4H-SiC (P63mc), F on C's site next to P on Si's site, 4H polytype, charge +1, spin 1/2, on the hexagonal site of Si and the quasi-cubic site of C, about C1 symmetry, nucleus: P with 3 C at 1.84 to 1.87 Å, part of the defect, 3.23 Å from the atom with the most spin | hybrid DFT (HSE06) | spin-up minus spin-down electron count in the atom's Voronoi cell: 0.083 electrons | N<sub>s</sub>↑ − N<sub>s</sub>↓ in the atom's PAW sphere: 0.027 electrons | integrated p spin density inside the atomic PAW sphere: 0.038 electrons | d-projected spin magnetization within the atom's PAW sphere: 0.002 electrons
silicon (Si), defect pair of F at an interstitial site and an Au substitutional, charge +1, spin 1/2, about Cs symmetry, nucleus: Si with 3 Si at 2.33 to 2.36 Å and 1 Au at 2.44 Å, 4.18 Å from the atom with the most spin, mean of 2 alike | hybrid DFT (HSE06) | spin-up minus spin-down electron count in the atom's Voronoi cell: 0.076 electrons | N<sub>s</sub>↑ − N<sub>s</sub>↓ in the atom's PAW sphere: 0.003 electrons | integrated p spin density inside the atomic PAW sphere: 0.026 electrons | d-projected spin magnetization within the atom's PAW sphere: 0.002 electrons
sinoite (disilicon dinitride oxide), defect pair of a vacant N site and an O antisite on the N site, charge -1, spin 1/2, about C1 symmetry, nucleus: Si with 1 O at 1.64 Å and 3 N at 1.69 to 1.75 Å, 3.31 Å from the atom with the most spin | r2SCAN on HSE06 geometries | spin-up minus spin-down electron count in the atom's Voronoi cell: 0.022 electrons
beta-silicon nitride, Ge-on-Si substitution, charge -1, spin 1/2, about Cs symmetry, nucleus: Si with 4 N at 1.70 to 1.75 Å, 3.15 Å from the atom with the most spin | DD-PBE0 on HSE06 geometries (remark: this charge is never the stable one) | spin-up minus spin-down electron count in the atom's Voronoi cell: 0.008 electrons
monoclinic hafnium oxide (P2<sub>1</sub>/c), Hf self-interstitial, charge +1, spin 1/2, about C1 symmetry, nucleus: Hf with 7 O at 2.11 to 2.26 Å and 1 Hf at 2.72 Å, 2.72 Å from the atom with the most spin | PBEsol on HSE06 geometries | spin-up minus spin-down electron count in the atom's Voronoi cell: 0.208 electrons
rutile titanium dioxide (P4<sub>2</sub>/mnm), W-on-Ti substitution, charge +1, spin 1/2, about D2h symmetry, nucleus: Ti with 6 O at 1.93 to 1.99 Å, 2.98 Å from the atom with the most spin, mean of 2 alike | PBEsol on HSE06 geometries | spin-up minus spin-down electron count in the atom's Voronoi cell: 0.078 electrons
gallium phosphide (GaP), Ga self-interstitial, charge 0, spin 1/2, about Cs symmetry, nucleus: Ga with 3 P at 2.38 to 2.62 Å and 4 Ga at 2.67 to 2.76 Å, part of the defect, 2.67 Å from the atom with the most spin | hybrid DFT (HSE06) (remark: this charge is never the stable one; the state is in doubt) | spin-up minus spin-down electron count in the atom's Voronoi cell: 0.048 electrons | N<sub>s</sub>↑ − N<sub>s</sub>↓ in the atom's PAW sphere: 0.002 electrons | integrated p spin density inside the atomic PAW sphere: 0.041 electrons | d-projected spin magnetization within the atom's PAW sphere: 0.002 electrons
α-quartz SiO2 (P3221), Al on Si's site next to Ge on Si's site, charge 0, spin 1/2, about C1 symmetry, nucleus: Si with 4 O at 1.60 to 1.62 Å, 3.89 Å from the atom with the most spin | hybrid DFT (HSE06) (remark: HSE06, which gave the structure, may spread the hole too far) | spin-up minus spin-down electron count in the atom's Voronoi cell: -0.001 electrons | N<sub>s</sub>↑ − N<sub>s</sub>↓ in the atom's PAW sphere: -0.001 electrons | integrated p spin density inside the atomic PAW sphere: -0.001 electrons | d-projected spin magnetization within the atom's PAW sphere: 0.001 electrons
bixbyite indium oxide (Ia-3), Ni-on-In substitution, charge 0, spin 1/2, on the In site with 6 O at a mean 2.18 Å, about Ci symmetry, nucleus: Ni with 6 O at 1.96 to 2.18 Å, part of the defect and with the most spin | PBEsol on HSE06 geometries | spin-up minus spin-down electron count in the atom's Voronoi cell: 0.734 electrons
zincblende Si<sub>0.5</sub>Ge<sub>0.5</sub>, defect pair of a vacant Si site and a B-on-Si substitution, an ordered alloy, charge -1, spin 1, about Cs symmetry, nucleus: Si with 4 Ge at 2.40 to 2.42 Å, 4.44 Å from the atom with the most spin, mean of 2 alike | PBEsol on HSE06 geometries | spin-up minus spin-down electron count in the atom's Voronoi cell: 0.054 electrons
zinc-blende GaAs (F-43m), vacancy of Ga, charge 0, spin 3/2, about C3v symmetry, nucleus: Ga with 4 As at 2.45 to 2.47 Å, 4.63 Å from the atom with the most spin, mean of 6 alike | hybrid DFT (HSE06) | spin-up minus spin-down electron count in the atom's Voronoi cell: 0.023 electrons | N<sub>s</sub>↑ − N<sub>s</sub>↓ in the atom's PAW sphere: -0.002 electrons | integrated p spin density inside the atomic PAW sphere: 0.013 electrons | d-projected spin magnetization within the atom's PAW sphere: 0.008 electrons
IGZO (InGaZnO<sub>4</sub>) (P2/m), defect pair of a vacant Ga site and a Sn-on-Ga substitution, Ga and Zn ordered in rows, charge -1, spin 1/2, about C1 symmetry, nucleus: O with 2 Ga at 1.88 to 2.21 Å and 2 Zn at 1.98 to 1.99 Å, 2.55 Å from the atom with the most spin | r2SCAN on HSE06 geometries (remark: this charge is never the stable one) | spin-up minus spin-down electron count in the atom's Voronoi cell: 0.085 electrons
germanium (Ge), defect pair of F at an interstitial site and a lattice vacancy, at the measured lattice, charge -2, spin 1/2, about C1 symmetry, nucleus: Ge with 3 Ge at 2.46 to 2.52 Å and 1 F at 2.60 Å, with the most spin | r2SCAN on HSE06 geometries (remark: probably depends on the cell's size; sensitive to the k-mesh) | spin-up minus spin-down electron count in the atom's Voronoi cell: 0.205 electrons
hexagonal lanthanum oxide, defect pair of H at an interstitial site and H at an interstitial site, charge -1, spin 1/2, about C2 symmetry, nucleus: La with 7 O at 2.35 to 2.76 Å, 4.81 Å from the atom with the most spin, mean of 2 alike | hybrid DFT (HSE06) (remark: this charge is never the stable one) | spin-up minus spin-down electron count in the atom's Voronoi cell: 0.003 electrons | integrated p spin density inside the atomic PAW sphere: 0.001 electrons | d-projected spin magnetization within the atom's PAW sphere: 0.001 electrons | f component of the site's PAW-sphere spin magnetisation: 0.001 electrons
HfZrO4 (Pc), interstitial N, polar orthorhombic phase, Hf and Zr in alternate (001) planes, charge +2, spin 1/2, about C1 symmetry, nucleus: Hf with 7 O at 2.07 to 2.30 Å, 3.09 Å from the atom with the most spin | r2SCAN on HSE06 geometries | spin-up minus spin-down electron count in the atom's Voronoi cell: 0.011 electrons
hafnon (hafnium silicate), defect pair of H at an interstitial site and H at an interstitial site, charge -1, spin 1/2, about C2 symmetry, nucleus: Si with 4 O at 1.63 to 1.64 Å, 2.22 Å from the atom with the most spin, mean of 2 alike | PBEsol on HSE06 geometries (remark: this charge is never the stable one) | spin-up minus spin-down electron count in the atom's Voronoi cell: 0.008 electrons